Simulation summary

Q: What does DFT-PBEsol give for polar orthorhombic ZrO2 (space group 29) with cation-site Ca at 3.12% and compensating O vacancies on 1.56% of the O sublattice ((001) film at 0% biaxial strain, one quasi-random Zr31CaO63 cell) (remark: not checked against measurements)?
A: The mean static permittivity (at fixed strain) is 26.3, the static permittivity normal to the film (at fixed strain) is 28.4, the mean optical permittivity is 5.44, the static permittivity along the long axis a (at fixed strain) is 22.5, the static permittivity along b (at fixed strain) is 28.1 and the static permittivity along the polar axis c (at fixed strain) is 28.4.

Task: estimate the transition-state theory on rev-vdW-DF2//r2SCAN+rVV10 result for the reaction Hf(OtBu)4 → C16H35HfO4* + H* (by C-H scission; Hf(OtBu)4 = tetrakis(tert-butoxo)hafnium) at a full inhibitor layer of pyridine (bound by pyridine → C5H4N* + ½ H2; 4.7 per nm²) on bare W(110) (1.48 nm² cell, gas at 10 Pa) (remark: not checked against measurements; assumes that the H is carried off; the inhibitors move aside, over an unknown barrier; with estimated vibrations).
Answer: log10 of the net rate per site in s⁻¹, ignoring competing reactions (150 °C) -33.5, log10 of the net rate per site in s⁻¹, ignoring competing reactions (250 °C) -28.5 and log10 of the net rate per site in s⁻¹, ignoring competing reactions (350 °C) -25.1

Task: estimate the rev-vdW-DF2 result for the reaction IrF6* + Si* → IrF5* + SiF* on Si-terminated IrSi(011) (axes b < a < c) (remark: this method missed its lab check; the path may rise further; only an estimate, as no saddle converged; further bonds break past the saddle).
Answer: activation barrier from the separately adsorbed reactants 0.33 eV

Task: estimate the rev-vdW-DF2 result for H2O adsorbed on Si-terminated tetragonal WSi2(112) (remark: this method missed its lab check on binding energies).
Answer: harmonic free energy of adsorption at 10 Pa (200 °C) 0.64 eV, harmonic free energy of adsorption at 10 Pa (300 °C) 0.85 eV and harmonic free energy of adsorption at 10 Pa (400 °C) 1.06 eV